DFT results

[HSE06-D3//r2SCAN+rVV10] atomic Cl adsorbed on bare GaP(110), coverage 0.80 per nm² (remark: the same calculation in r2SCAN+rVV10 missed its lab check): adsorption energy (negative if bound) = -2.51 eV, adsorption energy (against half a free Cl2 molecule) = -1.20 eV
[RPBE-D3//r2SCAN+rVV10] SiH4 on hydroxylated monoclinic HfO2(001) with 7.6 bridging OH per nm², undissociated, 0.95 molecules/nm² (remark: not checked against measurements): adsorption energy (negative if bound) = -0.32 eV